DFT results

Within r²SCAN, Pt substituting for Pd (site 1 of 4) in Ca2Pd9Bi in P4/mmm (1 in 18) is found to have an a of 4.097 Å, a cell length c of 12.27 Å, an average nearest-neighbor distance at the 12-coordinate dopant site of 2.874 Å and a ΔV/V (per-atom volumes) of 0.144 %.

A neutral indium-site vacancy (V_In) in AlGaIn2As4 in #115 (32-atom cell) was studied in HSE (remark: doubtful: the run may have ended in a false, metastable or unconverged electronic or spin state), where its theoretical largest energy gap near the Fermi level equals 0.756 eV.

Neutral antisite zirconium on the silver sublattice (Zr_Ag) in AgPtZr4 in #123 (24-atom cell, from the pure elements) was studied in r²SCAN, where its ΔE_f equals 0.97 eV.

Co4Ni in Immm was studied in HSE12s (remark: doubtful: the cells may be in different spin or electronic states, so their differences needn't come from the stated change), where its magnetic moment equals 1.82 μB per atom.

A neutral ruthenium-site vacancy (V_Ru) (site 1 of 3) in Al4Ru5Ti in #123 (40-atom cell) was studied in SOGGA (remark: doubtful), where its DOS within ~0.4 eV of E_F equals 0.643 states/eV per atom.

Within GGA-PBEsol, Ni2In-type NiFeGe (remark: not the ground state) is found to have a magnetic moment of 0.72 μB per atom.

Within GGA-PBEsol, Ba substituting for Sr in SrPtPd2As in C2/m (1 in 6) is found to have a DOS within ~0.4 eV of E_F of 0.461 states/eV per atom.

Within r²SCAN, a neutral In-on-Au antisite (site 2 of 6) in Au12AgIn3 in Amm2 (32-atom cell, from the pure elements) is found to have a ΔE_f of -0.11 eV.

Within r²SCAN, indium on the aluminum site (In_Al) in AlGa5Sb6 in #25 (1 in 4) is found to have an a of 4.350 Å, a length of lattice vector b of 13.08 Å, a cell length c of 6.146 Å, an average nearest-neighbor distance at the 4-coordinate dopant site of 2.795 Å and a ΔV/V (per-atom volumes) of 0.754 %.

Gallium on the zinc site (Ga_Zn) in ZnCuAs in #216 (1 in 8) was studied in HSE03, where its DOS within ~0.4 eV of E_F equals 0.201 states/eV per atom.

Scandium on the yttrium site (Sc_Y) in Ga12PdY4 in #229 (25% Sc) was studied in PBEsol+DMFT, where its long-time d-shell moment in the paramagnet (maximum over sites) equals 0.000 Bohr magnetons and its largest instantaneous d-shell magnetic moment equals 0.774 Bohr magnetons.

The (110) facet of BiRu2Sc in #225 (9.1 Å film) was studied in PBEsol+DMFT, where its long-time d-shell moment in the paramagnet (maximum over sites) equals 0.130 Bohr magnetons, its largest instantaneous d-shell magnetic moment equals 1.450 Bohr magnetons and its effective mass enhancement equals 1.164.

Neutral antisite gold on the niobium sublattice (Au_Nb) in AuRuNb in #63 (36-atom cell, from the pure elements) was studied in SevenNet-l3i5 (machine-learned potential), where its ΔE_f equals 1.15 eV.

Within GGA-PBEsol, V6Cr5In in Immm is found to have a theoretical band gap E_g of 0.00 eV.

Ba substituting for La in LaScC in Pmmn (1 in 12) was studied in r2SCAN+D3(BJ)-ATM, where its substitution energy E_sub equals 0.77 eV.

Within HSE, mercury on the zinc site (Hg_Zn) in GaZn2CuY4 in #166 (1 in 8) is found to have a DOS within ~0.4 eV of E_F of 0.617 states/eV per atom.

A 2D sheet of ZrP2O6F2 in #164 (1 layer) was studied in DFT-LDA, where its theoretical min. direct gap equals 4.257 eV.

Within r2SCAN+rVV10, the (11-20) surface of LaNiSb in P63/mmc (4.4 Å film) is found to have a VBM depth below vacuum of 3.86 eV.

A neutral palladium-site vacancy (V_Pd) (site 6 of 6) in InPd3As in #1 (30-atom cell, from the pure elements) was studied in GGA-PBEsol, where its ΔE_f equals 1.45 eV.

Ir substituting for Co (site 3 of 3) in Fe6Co5Pd in P-3m1 (1 in 15) was studied in GGA-PBEsol, where its substitution energy E_sub equals 0.26 eV.

Within r²SCAN, calcium on the hafnium site (Ca_Hf) in SrHfO3 (strontium hafnium oxide) in #62 (1 in 8) is found to have a total magnetic moment per cell of 2 Bohr magnetons and a largest on-site spin moment of 0.215 Bohr magnetons.

Within SCAN+rVV10, neutral antisite copper on the rhodium sublattice (Cu_Rh) in CuRhScSi2 in #119 (25-atom cell, from the pure elements) (remark: doubtful: it includes the strain energy of another functional's geometry) is found to have a ΔE_f of 1.19 eV.

A neutral platinum-site vacancy (V_Pt) (site 2 of 7) in Pt13Rh3 in #38 (32-atom cell) was studied in vdW-DF, where its DOS within ~0.4 eV of E_F equals 1.577 states/eV per atom.

V3HfTa4C6 in #1 was studied in GGA-PBEsol, where its formation enthalpy equals -0.67 eV per atom.

Within SCAN+rVV10, niobium on the germanium site (Nb_Ge) in rutile germanium(IV) oxide (1 in 8) is found to have a total magnetic moment per cell of 1 Bohr magnetons and a largest on-site spin moment of 0.748 Bohr magnetons.

Zn3Cu2Sc3 in #189 was studied in optPBE-vdW, where its DOS within ~0.4 eV of E_F equals 0.837 states/eV per atom.

The (001) surface of Mg5Rh6Cu in Immm (6.5 Å film) was studied in PET-MAD-S 1.6 (machine-learned potential), where its surface energy γ equals 1.81 J/m2.

Within HSE, ZnCu2SiS3Se in #8 is found to have an a of 7.560 Å, a length of lattice vector b of 7.490 Å, a cell length c of 6.552 Å, a ρ of 4.316 g cm⁻³, a nearest-neighbor distance averaged over all atoms of 2.232 Å and a β (conventional cell) of 124.8 deg.

The (001) facet of CuSc2S in #63 (11.2 Å film) was studied in HSE, where its DOS within ~0.2 eV of E_F equals 0.391 states/eV per atom.

Indium on the yttrium site (In_Y) in BiY3O6 in #148 (1 in 12) was studied in vdW-DF2 (remark: doubtful: it includes the strain energy of another functional's geometry), where its substitution energy E_sub equals 6.09 eV.

A neutral Se vacancy in ZrSnS3Se in Imm2 (24-atom cell, from the pure elements) was studied in PET-MAD-S 1.6 (machine-learned potential), where its ΔE_f equals 1.91 eV.

The (11-20) facet of Zn4SSe2Te in #160 (4.0 Å film) was studied in r2SCAN+D3(BJ), where its VBM depth below vacuum equals 5.96 eV.